Relaxed structures from a DFT study of O on C's site at the threading edge (a-type) dislocation in SiC (P63mc)

They can include metastable forms and reference structures, such as a clean host or a free molecule. Learned potentials proposed many of the starting structures, and made any amorphous part.

The defect in the dipole's cell (C239OSi240), relaxed in r2SCAN:
480
Lattice="13.9724 -16.1839 0.0157 16.7774 16.1839 -0.0009 0 0 10.0766" pbc="T T T"
Si 3.009 -3.275 0.007
Si 8.9 -3.337 0.007
Si 24.579 -3.049 0.018
Si 21.334 -2.882 0.02
Si 26.506 -0.406 0.021
Si 29.599 -0.441 0.014
Si 4.049 2.114 0.009
Si 7.644 2.102 0.021
Si 25.464 2.31 0.011
Si 22.564 2.514 0.025
Si 24.182 5.039 0.011
Si 21.184 5.173 0.013
Si 16.813 13.042 0.002
Si 13.749 13.077 0.001
Si 4.807 -0.774 0.076
Si 7.113 -0.805 0.11
Si 23.363 -0.297 0.052
C 5.957 -3.478 1.85
O 18.643 -0.071 1.794
C 16.822 2.396 1.849
C 19.741 2.47 1.85
C 14.849 -13.963 1.901
C 10.428 -11.254 1.893
C 13.499 -11.271 1.899
C 16.63 -11.302 1.907
C 8.993 -8.605 1.886
C 12.038 -8.606 1.893
C 15.121 -8.575 1.899
C 18.236 -8.545 1.905
C 21.331 -8.523 1.908
C 7.479 -6.021 1.877
C 10.501 -5.969 1.886
C 13.53 -5.902 1.892
C 16.626 -5.815 1.894
C 19.76 -5.69 1.908
C 22.892 -5.724 1.908
C 8.906 -3.373 1.883
C 3.025 -3.269 1.888
C 11.849 -3.227 1.892
C 14.878 -3.158 1.89
C 24.624 -3.076 1.911
C 18.02 -2.98 1.885
C 21.374 -2.849 1.905
C 7.301 -0.766 1.934
C 4.68 -0.682 1.927
C 1.842 -0.494 1.876
C 10.03 -0.547 1.883
C 12.959 -0.456 1.883
C 15.946 -0.389 1.884
C 26.56 -0.417 1.907
C 29.603 -0.446 1.9
C 23.523 -0.319 1.917
C 4.106 2.103 1.896
C 7.499 2.06 1.902
C 10.767 2.214 1.889
C 13.866 2.298 1.874
C 25.504 2.305 1.889
C 28.521 2.25 1.896
C 22.58 2.449 1.887
C 5.818 4.827 1.892
C 8.973 4.894 1.899
C 12.096 4.977 1.888
C 15.151 5.034 1.877
C 24.184 5.008 1.886
C 18.163 5.078 1.874
C 21.174 5.093 1.883
C 22.716 7.627 1.88
C 10.465 7.683 1.892
C 13.562 7.697 1.886
C 16.615 7.705 1.882
C 19.652 7.674 1.88
C 21.2 10.205 1.875
C 18.18 10.321 1.884
C 12.058 10.388 1.889
C 15.141 10.371 1.886
C 16.822 13.026 1.888
C 13.77 13.058 1.891
Si 13.215 -14.861 2.529
Si 11.921 -12.162 2.528
Si 15.02 -12.179 2.524
Si 10.498 -9.497 2.526
Si 13.568 -9.489 2.526
Si 16.674 -9.481 2.525
Si 19.79 -9.494 2.524
Si 8.997 -6.87 2.524
Si 5.943 -6.837 2.523
Si 12.029 -6.84 2.523
Si 15.099 -6.771 2.523
Si 18.221 -6.687 2.525
Si 21.328 -6.652 2.529
Si 4.45 -4.258 2.515
Si 7.452 -4.304 2.515
Si 10.419 -4.219 2.52
Si 13.407 -4.119 2.52
Si 16.507 -4.007 2.522
Si 26.139 -4.006 2.537
Si 22.955 -3.875 2.547
Si 19.747 -3.792 2.538
Si 5.98 -1.775 2.51
Si 8.728 -1.628 2.519
Si 3.194 -1.507 2.534
Si 11.563 -1.441 2.516
Si 14.531 -1.377 2.513
Si 24.936 -1.301 2.543
Si 28.017 -1.349 2.534
Si 17.555 -1.244 2.506
Si 5.704 0.982 2.471
Si 9.275 1.174 2.502
Si 2.371 1.256 2.506
Si 12.424 1.32 2.508
Si 15.441 1.394 2.51
Si 23.951 1.442 2.532
Si 26.932 1.353 2.533
Si 18.337 1.607 2.505
Si 4.209 3.922 2.5
Si 7.417 3.902 2.499
Si 10.586 4.022 2.507
Si 13.673 4.092 2.51
Si 25.649 4.066 2.527
Si 16.688 4.167 2.51
Si 19.685 4.221 2.525
Si 22.65 4.174 2.537
Si 8.925 6.735 2.514
Si 24.227 6.742 2.525
Si 12.03 6.784 2.515
Si 15.098 6.809 2.515
Si 18.133 6.822 2.519
Si 21.176 6.815 2.526
Si 19.666 9.401 2.521
Si 10.474 9.511 2.518
Si 13.587 9.484 2.518
Si 16.642 9.463 2.52
Si 15.26 12.143 2.52
Si 18.271 12.072 2.522
Si 17.07 14.802 2.518
Si 21.799 -0.964 2.612
Si 21.147 1.487 2.599
C 5.96 -1.865 4.327
C 13.259 -14.866 4.429
C 11.942 -12.17 4.423
C 15.037 -12.184 4.424
C 10.506 -9.506 4.417
C 13.576 -9.496 4.421
C 16.679 -9.486 4.427
C 19.791 -9.511 4.433
C 9.001 -6.88 4.407
C 12.031 -6.85 4.415
C 5.943 -6.84 4.403
C 15.097 -6.779 4.422
C 18.219 -6.701 4.431
C 21.328 -6.676 4.436
C 4.444 -4.285 4.388
C 7.455 -4.332 4.391
C 10.419 -4.244 4.403
C 13.395 -4.129 4.415
C 16.505 -4.014 4.423
C 26.163 -4.014 4.438
C 19.739 -3.82 4.439
C 8.759 -1.704 4.399
C 3.236 -1.528 4.408
C 11.535 -1.467 4.411
C 14.529 -1.391 4.408
C 28.056 -1.359 4.43
C 24.953 -1.307 4.436
C 17.69 -1.238 4.367
C 21.831 -1.215 4.433
C 5.654 1.06 4.416
C 9.255 1.174 4.419
C 2.409 1.26 4.417
C 12.38 1.308 4.413
C 26.97 1.345 4.427
C 15.405 1.379 4.405
C 23.962 1.416 4.422
C 18.318 1.55 4.366
C 21.076 1.631 4.414
C 4.213 3.929 4.411
C 7.408 3.872 4.413
C 10.574 4.008 4.412
C 13.657 4.074 4.409
C 16.673 4.147 4.404
C 25.66 4.053 4.421
C 22.657 4.187 4.414
C 19.651 4.281 4.399
C 8.92 6.715 4.417
C 24.232 6.743 4.411
C 12.028 6.767 4.415
C 15.093 6.799 4.409
C 18.116 6.834 4.402
C 21.176 6.826 4.402
C 19.663 9.395 4.399
C 10.485 9.485 4.422
C 13.595 9.476 4.415
C 16.645 9.462 4.407
C 15.284 12.136 4.412
C 18.288 12.064 4.402
C 17.117 14.788 4.414
C 22.98 -3.943 4.455
Si 14.875 -13.97 5.048
Si 10.437 -11.268 5.048
Si 13.51 -11.281 5.045
Si 16.635 -11.31 5.04
Si 8.996 -8.614 5.045
Si 12.04 -8.617 5.044
Si 15.12 -8.587 5.042
Si 18.236 -8.562 5.043
Si 21.331 -8.54 5.045
Si 7.478 -6.038 5.042
Si 10.496 -5.986 5.043
Si 13.521 -5.912 5.041
Si 16.617 -5.835 5.041
Si 19.767 -5.719 5.04
Si 5.954 -3.524 5.045
Si 8.897 -3.428 5.047
Si 3.048 -3.284 5.035
Si 11.823 -3.244 5.039
Si 14.857 -3.169 5.037
Si 18.029 -3.035 5.027
Si 4.793 -0.701 5.001
Si 12.909 -0.468 5.041
Si 15.934 -0.375 5.026
Si 23.45 -0.338 5.041
Si 19.05 -0.08 5.014
Si 7.489 2.017 5.036
Si 4.104 2.115 5.022
Si 10.743 2.209 5.034
Si 13.832 2.286 5.036
Si 16.806 2.387 5.037
Si 22.562 2.426 5.043
Si 19.721 2.558 5.027
Si 5.817 4.812 5.029
Si 8.964 4.87 5.025
Si 12.086 4.965 5.031
Si 15.141 5.026 5.034
Si 24.19 5.002 5.047
Si 18.142 5.102 5.038
Si 21.176 5.102 5.034
Si 22.718 7.625 5.042
Si 10.468 7.665 5.032
Si 13.562 7.691 5.035
Si 16.61 7.711 5.036
Si 19.649 7.674 5.038
Si 21.197 10.193 5.04
Si 18.188 10.318 5.036
Si 12.068 10.383 5.038
Si 15.152 10.37 5.037
Si 16.852 13.02 5.037
Si 13.8 13.056 5.037
Si 22.911 -5.756 5.05
Si 24.643 -3.076 5.054
Si 21.433 -2.904 5.052
Si 7.273 -1.028 5.097
Si 9.964 -0.564 5.06
Si 1.914 -0.504 5.058
Si 29.654 -0.455 5.056
Si 26.586 -0.425 5.052
Si 28.546 2.238 5.051
Si 25.507 2.28 5.054
C 14.866 -13.965 6.943
C 10.437 -11.25 6.934
C 13.504 -11.268 6.935
C 16.628 -11.301 6.936
C 9.003 -8.585 6.925
C 12.039 -8.597 6.931
C 15.117 -8.579 6.935
C 18.235 -8.565 6.942
C 21.332 -8.539 6.945
C 7.483 -6.004 6.917
C 10.494 -5.95 6.924
C 13.521 -5.895 6.931
C 16.616 -5.834 6.937
C 19.754 -5.727 6.943
C 5.953 -3.501 6.907
C 8.87 -3.354 6.913
C 3.041 -3.281 6.905
C 11.815 -3.22 6.923
C 14.861 -3.161 6.926
C 18.011 -3.049 6.932
C 5.133 -0.784 6.875
C 6.773 -0.809 6.888
C 9.807 -0.55 6.937
C 2.038 -0.508 6.94
C 12.873 -0.466 6.925
C 29.681 -0.451 6.944
C 15.922 -0.41 6.909
C 26.601 -0.421 6.942
C 18.954 -0.296 6.88
C 23.549 -0.337 6.928
C 4.107 2.118 6.926
C 7.582 2.092 6.934
C 10.791 2.23 6.93
C 28.541 2.247 6.939
C 13.872 2.294 6.924
C 25.515 2.298 6.94
C 16.867 2.362 6.92
C 22.625 2.535 6.911
C 19.732 2.578 6.905
C 5.828 4.804 6.931
C 8.991 4.905 6.921
C 12.106 4.986 6.923
C 15.162 5.032 6.921
C 24.203 5.046 6.927
C 18.154 5.116 6.916
C 21.178 5.164 6.905
C 10.468 7.686 6.929
C 13.566 7.704 6.925
C 16.612 7.724 6.92
C 19.646 7.704 6.914
C 22.721 7.662 6.918
C 21.196 10.218 6.913
C 18.182 10.334 6.916
C 12.055 10.398 6.932
C 15.147 10.384 6.925
C 16.849 13.031 6.921
C 13.781 13.066 6.927
C 22.882 -5.73 6.954
C 24.601 -3.063 6.954
C 21.314 -2.868 6.968
Si 4.579 -2.494 7.546
Si 16.332 -2.194 7.544
Si 19.524 -2.046 7.54
Si 14.296 0.515 7.549
Si 17.316 0.594 7.531
Si 20.125 0.898 7.548
Si 16.52 -13.106 7.569
Si 13.355 -13.048 7.569
Si 11.987 -10.371 7.566
Si 15.081 -10.384 7.564
Si 18.227 -10.422 7.565
Si 8.959 -10.322 7.568
Si 7.486 -7.72 7.564
Si 10.518 -7.708 7.564
Si 13.565 -7.688 7.562
Si 16.662 -7.66 7.561
Si 19.777 -7.597 7.564
Si 22.876 -7.578 7.571
Si 5.955 -5.186 7.563
Si 8.96 -5.101 7.567
Si 11.965 -5.006 7.56
Si 15.022 -4.96 7.557
Si 18.139 -4.871 7.553
Si 24.49 -4.86 7.571
Si 21.316 -4.758 7.571
Si 7.341 -2.549 7.569
Si 10.244 -2.332 7.561
Si 13.255 -2.256 7.554
Si 26.256 -2.191 7.572
Si 23.078 -2.076 7.578
Si 3.757 0.342 7.566
Si 8.087 0.338 7.584
Si 0.561 0.446 7.561
Si 11.231 0.453 7.563
Si 25.157 0.533 7.573
Si 28.208 0.478 7.573
Si 22.333 0.842 7.571
Si 5.836 2.933 7.568
Si 9.12 3.096 7.554
Si 12.273 3.196 7.554
Si 27.069 3.168 7.57
Si 15.317 3.258 7.551
Si 24.122 3.314 7.571
Si 18.251 3.389 7.559
Si 21.193 3.471 7.556
Si 7.386 5.784 7.551
Si 10.517 5.867 7.552
Si 13.611 5.92 7.553
Si 22.712 5.947 7.565
Si 16.64 5.974 7.557
Si 19.659 5.988 7.56
Si 21.188 8.505 7.56
Si 12.02 8.601 7.555
Si 15.097 8.614 7.556
Si 18.142 8.591 7.557
Si 19.728 11.157 7.557
Si 13.635 11.288 7.556
Si 16.704 11.262 7.556
Si 18.424 13.901 7.556
Si 15.381 13.96 7.556
C 7.488 -7.705 9.444
C 5.96 -5.155 9.435
C 8.977 -5.083 9.449
C 4.523 -2.479 9.429
C 7.399 -2.506 9.434
C 16.369 -2.177 9.45
C 3.569 0.371 9.435
C 8.285 0.377 9.44
C 11.341 0.476 9.445
C 14.385 0.531 9.442
C 17.435 0.602 9.435
C 15.356 3.273 9.434
C 24.088 3.313 9.445
C 18.293 3.382 9.428
C 21.199 3.509 9.426
C 13.625 5.929 9.448
C 16.654 5.975 9.442
C 19.663 6.001 9.439
C 22.714 5.963 9.443
C 21.193 8.517 9.442
C 15.096 8.618 9.449
C 18.14 8.596 9.445
C 19.715 11.163 9.446
C 18.375 13.913 9.447
C 14.438 -15.723 9.461
C 16.493 -13.095 9.473
C 13.321 -13.036 9.464
C 11.974 -10.36 9.458
C 15.072 -10.374 9.466
C 18.228 -10.419 9.472
C 8.947 -10.317 9.451
C 10.519 -7.699 9.453
C 13.566 -7.676 9.459
C 16.665 -7.65 9.465
C 19.775 -7.583 9.472
C 22.876 -7.57 9.475
C 11.98 -4.988 9.455
C 15.037 -4.946 9.457
C 18.146 -4.854 9.461
C 24.478 -4.854 9.472
C 21.311 -4.751 9.479
C 10.294 -2.307 9.45
C 13.302 -2.238 9.452
C 26.212 -2.185 9.473
C 23.031 -2.08 9.483
C 19.544 -2.026 9.5
C 25.037 0.549 9.468
C 28.13 0.489 9.465
C 22.033 0.836 9.464
C 20.408 0.871 9.472
C 5.842 2.893 9.465
C 9.154 3.114 9.462
C 12.313 3.211 9.451
C 27.035 3.183 9.456
C 7.387 5.787 9.459
C 10.528 5.878 9.456
C 12.019 8.607 9.453
C 13.618 11.294 9.453
C 16.689 11.271 9.45
C 15.336 13.967 9.451
Si 19.097 -0.236 10.04
Si 16.918 2.388 10.05
Si 14.816 -13.959 10.087
Si 13.483 -11.262 10.085
Si 16.612 -11.295 10.086
Si 10.416 -11.242 10.085
Si 8.993 -8.581 10.084
Si 12.032 -8.591 10.082
Si 15.112 -8.572 10.081
Si 18.235 -8.557 10.083
Si 21.332 -8.526 10.086
Si 7.481 -5.984 10.082
Si 10.5 -5.944 10.081
Si 13.529 -5.885 10.078
Si 16.624 -5.823 10.074
Si 19.757 -5.719 10.085
Si 22.883 -5.719 10.088
Si 5.953 -3.438 10.064
Si 11.846 -3.202 10.081
Si 14.887 -3.146 10.072
Si 18.02 -3.038 10.064
Si 1.906 -0.497 10.07
Si 9.943 -0.525 10.08
Si 12.953 -0.447 10.073
Si 15.994 -0.388 10.063
Si 10.842 2.244 10.075
Si 13.923 2.311 10.065
Si 28.491 2.255 10.087
Si 19.816 2.558 10.072
Si 5.828 4.806 10.069
Si 9.006 4.921 10.075
Si 12.125 5.001 10.072
Si 15.181 5.047 10.068
Si 18.183 5.113 10.076
Si 10.473 7.698 10.072
Si 13.57 7.715 10.073
Si 16.619 7.726 10.076
Si 19.652 7.713 10.08
Si 22.724 7.669 10.082
Si 21.2 10.237 10.079
Si 18.173 10.338 10.078
Si 12.047 10.409 10.074
Si 15.136 10.391 10.076

The defect in the dipole's cell (C239OSi240), relaxed in r2SCAN:
480
Lattice="13.9724 -16.1839 0.0157 16.7774 16.1839 -0.0009 0 0 10.0766" pbc="T T T"
Si 7.482 -5.985 0.006
Si 3.012 -3.278 0.006
Si 8.899 -3.334 0.01
Si 11.845 -3.198 0.009
Si 9.937 -0.52 0.008
Si 12.946 -0.44 0.008
Si 16 -0.376 0.015
Si 23.375 -0.296 0.026
Si 4.055 2.116 0.009
Si 7.645 2.107 0.022
Si 10.841 2.25 0.003
Si 19.818 2.541 0.018
Si 22.559 2.505 0.024
Si 24.182 5.035 0.009
Si 18.188 5.103 0.009
Si 21.186 5.168 0.018
Si 19.656 7.707 0.006
Si 22.726 7.666 0.006
Si 4.805 -0.775 0.077
Si 7.107 -0.801 0.112
Si 19.122 -0.247 0.105
C 14.858 -13.962 1.897
C 10.432 -11.256 1.889
C 13.502 -11.273 1.896
C 16.635 -11.3 1.905
C 8.993 -8.61 1.886
C 12.037 -8.608 1.892
C 15.118 -8.581 1.899
C 18.239 -8.54 1.904
C 21.333 -8.511 1.906
C 7.48 -6.021 1.878
C 10.497 -5.969 1.888
C 13.525 -5.904 1.895
C 16.614 -5.832 1.897
C 19.767 -5.676 1.907
C 22.894 -5.707 1.898
C 5.956 -3.48 1.85
C 8.9 -3.367 1.886
C 3.026 -3.273 1.888
C 11.841 -3.225 1.897
C 14.87 -3.164 1.899
C 24.644 -3.077 1.897
C 17.997 -3.039 1.905
C 21.395 -2.796 1.927
C 7.284 -0.756 1.939
C 4.674 -0.685 1.927
C 1.845 -0.494 1.873
C 10.015 -0.541 1.886
C 12.938 -0.452 1.891
C 15.917 -0.393 1.896
C 26.582 -0.417 1.891
C 29.615 -0.446 1.893
C 23.559 -0.332 1.909
C 18.848 -0.147 1.914
C 4.115 2.102 1.895
C 7.504 2.066 1.904
C 10.764 2.222 1.894
C 28.531 2.25 1.889
C 13.862 2.303 1.886
C 25.517 2.301 1.877
C 16.832 2.401 1.868
C 22.574 2.427 1.894
C 19.766 2.495 1.878
C 5.822 4.833 1.891
C 8.973 4.903 1.9
C 12.095 4.985 1.891
C 15.153 5.038 1.885
C 24.185 4.999 1.885
C 18.17 5.075 1.884
C 21.184 5.099 1.887
C 22.721 7.627 1.881
C 10.466 7.694 1.89
C 13.565 7.7 1.886
C 16.62 7.702 1.885
C 19.656 7.671 1.883
C 21.202 10.202 1.876
C 18.184 10.318 1.884
C 12.065 10.389 1.883
C 15.148 10.369 1.885
C 16.829 13.025 1.886
C 13.782 13.057 1.884
Si 13.227 -14.86 2.523
Si 11.927 -12.162 2.523
Si 15.026 -12.178 2.521
Si 10.499 -9.498 2.524
Si 13.567 -9.491 2.524
Si 16.675 -9.478 2.523
Si 19.791 -9.487 2.522
Si 8.996 -6.873 2.524
Si 5.946 -6.839 2.524
Si 12.026 -6.84 2.524
Si 15.093 -6.778 2.524
Si 18.217 -6.68 2.521
Si 21.326 -6.64 2.521
Si 4.451 -4.263 2.516
Si 7.451 -4.305 2.517
Si 10.414 -4.217 2.523
Si 13.402 -4.118 2.524
Si 16.498 -4.023 2.523
Si 26.157 -4.011 2.525
Si 22.972 -3.863 2.517
Si 19.717 -3.767 2.525
Si 5.971 -1.78 2.511
Si 8.716 -1.62 2.522
Si 3.194 -1.511 2.533
Si 11.549 -1.437 2.522
Si 14.519 -1.373 2.518
Si 24.981 -1.308 2.511
Si 28.038 -1.35 2.523
Si 17.597 -1.243 2.517
Si 5.726 0.97 2.469
Si 9.278 1.183 2.505
Si 2.383 1.255 2.503
Si 12.424 1.324 2.514
Si 15.454 1.391 2.514
Si 23.963 1.448 2.509
Si 26.947 1.354 2.52
Si 18.367 1.523 2.496
Si 4.215 3.923 2.498
Si 7.42 3.907 2.499
Si 10.587 4.028 2.51
Si 13.675 4.093 2.515
Si 25.653 4.066 2.519
Si 16.693 4.153 2.514
Si 19.696 4.217 2.529
Si 22.646 4.162 2.532
Si 8.926 6.743 2.512
Si 24.227 6.736 2.524
Si 12.033 6.788 2.515
Si 15.102 6.806 2.518
Si 18.138 6.814 2.523
Si 21.183 6.813 2.528
Si 19.67 9.395 2.523
Si 10.479 9.519 2.509
Si 13.594 9.481 2.515
Si 16.649 9.457 2.52
Si 15.272 12.139 2.516
Si 18.275 12.067 2.521
Si 17.08 14.8 2.514
Si 21.838 -0.903 2.558
Si 21.124 1.444 2.617
C 5.955 -1.869 4.329
O 22.099 -1.278 4.323
C 13.269 -14.866 4.423
C 11.947 -12.17 4.419
C 15.043 -12.182 4.422
C 10.507 -9.509 4.415
C 13.577 -9.497 4.42
C 16.683 -9.48 4.426
C 19.794 -9.502 4.431
C 8.999 -6.886 4.408
C 12.027 -6.853 4.416
C 5.945 -6.847 4.404
C 15.093 -6.783 4.424
C 18.223 -6.685 4.43
C 21.331 -6.658 4.431
C 4.445 -4.29 4.389
C 7.453 -4.336 4.393
C 10.412 -4.245 4.406
C 13.384 -4.133 4.419
C 16.49 -4.026 4.429
C 26.178 -4.015 4.427
C 22.99 -3.909 4.435
C 19.751 -3.759 4.431
C 8.748 -1.701 4.402
C 3.237 -1.533 4.407
C 11.514 -1.466 4.416
C 14.483 -1.395 4.415
C 28.077 -1.362 4.419
C 17.557 -1.268 4.413
C 25.001 -1.317 4.41
C 5.662 1.057 4.415
C 9.249 1.18 4.423
C 2.417 1.259 4.415
C 12.367 1.313 4.42
C 26.982 1.345 4.417
C 15.388 1.382 4.419
C 23.978 1.416 4.402
C 18.275 1.607 4.399
C 4.218 3.932 4.409
C 7.409 3.879 4.414
C 10.571 4.016 4.415
C 25.665 4.05 4.414
C 13.651 4.081 4.416
C 16.663 4.163 4.412
C 22.654 4.161 4.412
C 19.666 4.252 4.407
C 8.92 6.726 4.416
C 24.231 6.731 4.41
C 12.026 6.778 4.415
C 15.092 6.804 4.412
C 18.125 6.821 4.407
C 21.18 6.815 4.405
C 19.667 9.388 4.401
C 10.484 9.503 4.416
C 13.599 9.478 4.412
C 16.652 9.456 4.407
C 15.294 12.132 4.408
C 18.293 12.058 4.401
C 17.126 14.785 4.409
C 21.079 1.527 4.453
Si 14.886 -13.968 5.045
Si 10.441 -11.267 5.044
Si 13.515 -11.28 5.042
Si 16.641 -11.306 5.038
Si 8.994 -8.619 5.045
Si 12.039 -8.617 5.043
Si 15.12 -8.586 5.042
Si 18.24 -8.554 5.043
Si 21.333 -8.533 5.043
Si 7.477 -6.041 5.044
Si 10.493 -5.987 5.044
Si 13.516 -5.913 5.043
Si 16.608 -5.832 5.044
Si 22.912 -5.751 5.045
Si 19.769 -5.71 5.042
Si 5.953 -3.528 5.047
Si 8.892 -3.426 5.049
Si 3.052 -3.289 5.035
Si 11.814 -3.242 5.043
Si 14.841 -3.166 5.043
Si 24.679 -3.078 5.05
Si 21.458 -2.964 5.04
Si 4.791 -0.703 5.001
Si 12.885 -0.466 5.048
Si 15.871 -0.38 5.048
Si 26.629 -0.419 5.044
Si 23.602 -0.307 5.019
Si 18.768 -0.032 5.033
Si 7.493 2.021 5.037
Si 4.114 2.115 5.019
Si 10.739 2.213 5.039
Si 28.56 2.241 5.044
Si 13.824 2.288 5.044
Si 25.527 2.288 5.047
Si 22.55 2.4 5.043
Si 19.718 2.522 5.046
Si 5.82 4.817 5.028
Si 8.964 4.875 5.026
Si 12.085 4.97 5.034
Si 15.137 5.033 5.04
Si 24.186 4.99 5.045
Si 18.15 5.084 5.043
Si 21.176 5.088 5.039
Si 22.718 7.618 5.043
Si 10.468 7.673 5.031
Si 13.565 7.693 5.036
Si 16.616 7.701 5.039
Si 19.653 7.664 5.041
Si 21.2 10.187 5.041
Si 18.193 10.311 5.037
Si 12.079 10.383 5.034
Si 15.161 10.364 5.036
Si 16.862 13.017 5.035
Si 13.818 13.054 5.031
Si 17.976 -3.017 5.051
Si 7.264 -1.026 5.1
Si 9.951 -0.56 5.064
Si 1.921 -0.505 5.056
Si 29.672 -0.453 5.051
Si 16.777 2.414 5.056
C 14.873 -13.963 6.939
C 10.439 -11.252 6.929
C 13.507 -11.268 6.932
C 16.632 -11.297 6.934
C 9.003 -8.589 6.925
C 12.039 -8.598 6.93
C 15.117 -8.579 6.935
C 18.237 -8.556 6.941
C 21.333 -8.527 6.943
C 7.484 -6.007 6.918
C 10.492 -5.951 6.926
C 13.519 -5.895 6.933
C 16.614 -5.834 6.94
C 19.757 -5.71 6.94
C 22.885 -5.714 6.945
C 5.953 -3.503 6.909
C 8.867 -3.353 6.915
C 3.044 -3.285 6.904
C 11.809 -3.218 6.927
C 14.853 -3.158 6.933
C 17.997 -3.053 6.942
C 24.617 -3.059 6.942
C 21.334 -2.807 6.912
C 5.131 -0.785 6.875
C 6.768 -0.808 6.89
C 2.042 -0.509 6.937
C 9.795 -0.545 6.941
C 12.854 -0.46 6.934
C 29.689 -0.451 6.938
C 15.887 -0.401 6.93
C 26.61 -0.42 6.931
C 18.916 -0.29 6.879
C 23.534 -0.345 6.876
C 4.112 2.12 6.924
C 7.579 2.097 6.935
C 10.783 2.237 6.934
C 28.548 2.248 6.932
C 13.86 2.301 6.934
C 25.519 2.299 6.93
C 16.849 2.374 6.937
C 22.625 2.523 6.907
C 19.731 2.572 6.916
C 5.83 4.811 6.93
C 8.989 4.913 6.922
C 12.102 4.994 6.927
C 15.158 5.037 6.928
C 24.203 5.038 6.924
C 18.157 5.11 6.923
C 21.182 5.155 6.909
C 10.468 7.697 6.927
C 13.567 7.708 6.926
C 16.616 7.72 6.922
C 19.65 7.698 6.917
C 22.724 7.657 6.919
C 21.199 10.214 6.914
C 18.187 10.33 6.917
C 12.062 10.401 6.926
C 15.153 10.382 6.923
C 16.856 13.029 6.918
C 13.793 13.066 6.92
Si 4.58 -2.496 7.546
Si 22.31 0.832 7.55
Si 16.527 -13.103 7.567
Si 13.363 -13.046 7.565
Si 11.989 -10.369 7.564
Si 15.084 -10.382 7.563
Si 18.23 -10.416 7.564
Si 8.959 -10.325 7.566
Si 7.486 -7.723 7.565
Si 10.517 -7.708 7.565
Si 13.564 -7.686 7.563
Si 16.66 -7.656 7.563
Si 19.778 -7.589 7.564
Si 22.878 -7.572 7.568
Si 5.957 -5.188 7.565
Si 8.959 -5.1 7.568
Si 11.962 -5.004 7.563
Si 15.018 -4.956 7.563
Si 18.129 -4.864 7.562
Si 24.502 -4.858 7.564
Si 21.318 -4.748 7.559
Si 7.34 -2.548 7.571
Si 10.24 -2.328 7.565
Si 13.247 -2.25 7.562
Si 16.315 -2.182 7.564
Si 26.274 -2.191 7.565
Si 23.095 -2.074 7.561
Si 19.485 -2.025 7.552
Si 3.761 0.344 7.565
Si 8.082 0.341 7.586
Si 0.57 0.448 7.558
Si 11.221 0.458 7.569
Si 14.276 0.522 7.57
Si 25.168 0.54 7.554
Si 28.222 0.482 7.567
Si 17.273 0.61 7.57
Si 20.096 0.891 7.566
Si 5.84 2.937 7.567
Si 9.118 3.101 7.557
Si 12.268 3.2 7.561
Si 27.076 3.171 7.564
Si 15.307 3.262 7.57
Si 24.118 3.309 7.568
Si 18.248 3.382 7.575
Si 21.189 3.461 7.565
Si 7.387 5.79 7.551
Si 10.517 5.872 7.553
Si 13.612 5.921 7.558
Si 22.712 5.942 7.567
Si 16.643 5.968 7.563
Si 19.66 5.98 7.565
Si 21.19 8.5 7.562
Si 12.025 8.602 7.554
Si 15.103 8.61 7.557
Si 18.147 8.584 7.559
Si 19.732 11.153 7.557
Si 13.645 11.286 7.552
Si 16.712 11.259 7.555
Si 18.43 13.9 7.555
Si 15.393 13.96 7.552
C 8.948 -10.32 9.449
C 7.489 -7.706 9.445
C 5.961 -5.156 9.436
C 4.523 -2.48 9.429
C 7.397 -2.503 9.437
C 3.571 0.373 9.434
C 8.276 0.383 9.442
C 25.045 0.543 9.449
C 17.423 0.615 9.444
C 22.04 0.826 9.448
C 27.041 3.181 9.449
C 15.351 3.278 9.448
C 24.089 3.306 9.443
C 18.297 3.378 9.443
C 21.2 3.503 9.432
C 16.658 5.971 9.448
C 19.666 5.997 9.444
C 22.717 5.959 9.443
C 21.196 8.514 9.443
C 15.102 8.617 9.45
C 18.144 8.593 9.447
C 19.718 11.16 9.446
C 13.627 11.294 9.448
C 16.695 11.269 9.449
C 18.38 13.913 9.446
C 15.344 13.968 9.446
C 14.445 -15.722 9.457
C 16.498 -13.092 9.47
C 13.327 -13.036 9.46
C 11.977 -10.361 9.456
C 15.073 -10.375 9.464
C 18.23 -10.413 9.471
C 10.519 -7.7 9.453
C 13.566 -7.676 9.46
C 16.664 -7.651 9.465
C 19.777 -7.573 9.471
C 22.877 -7.558 9.471
C 8.976 -5.081 9.451
C 11.978 -4.987 9.458
C 15.035 -4.944 9.461
C 18.142 -4.857 9.464
C 24.487 -4.85 9.463
C 21.316 -4.726 9.472
C 10.291 -2.303 9.454
C 13.299 -2.233 9.46
C 16.371 -2.173 9.465
C 26.225 -2.185 9.462
C 23.043 -2.076 9.462
C 19.564 -2.042 9.478
C 11.329 0.482 9.45
C 14.37 0.539 9.456
C 28.141 0.489 9.456
C 20.4 0.865 9.451
C 5.843 2.9 9.465
C 9.15 3.121 9.464
C 12.308 3.218 9.457
C 7.388 5.797 9.458
C 10.527 5.887 9.457
C 13.625 5.933 9.452
C 12.023 8.611 9.451
Si 14.824 -13.957 10.084
Si 13.486 -11.261 10.082
Si 16.615 -11.292 10.085
Si 10.419 -11.241 10.081
Si 8.993 -8.583 10.084
Si 12.033 -8.59 10.082
Si 15.112 -8.572 10.081
Si 18.234 -8.551 10.082
Si 21.332 -8.518 10.084
Si 10.499 -5.943 10.083
Si 13.528 -5.882 10.081
Si 16.619 -5.824 10.078
Si 19.751 -5.706 10.081
Si 22.886 -5.708 10.076
Si 5.953 -3.439 10.065
Si 14.888 -3.139 10.084
Si 18.026 -3.032 10.082
Si 24.592 -3.047 10.077
Si 21.317 -2.849 10.084
Si 1.913 -0.497 10.067
Si 26.523 -0.406 10.08
Si 29.61 -0.441 10.084
Si 13.922 2.314 10.078
Si 25.47 2.312 10.075
Si 28.5 2.256 10.08
Si 16.919 2.38 10.074
Si 5.83 4.812 10.068
Si 9.006 4.927 10.076
Si 12.125 5.005 10.076
Si 15.183 5.045 10.077
Si 10.476 7.704 10.07
Si 13.574 7.714 10.073
Si 16.624 7.719 10.079
Si 21.203 10.233 10.08
Si 18.178 10.333 10.079
Si 12.056 10.408 10.067
Si 15.144 10.387 10.074
Si 16.821 13.04 10.076
Si 13.762 13.075 10.071
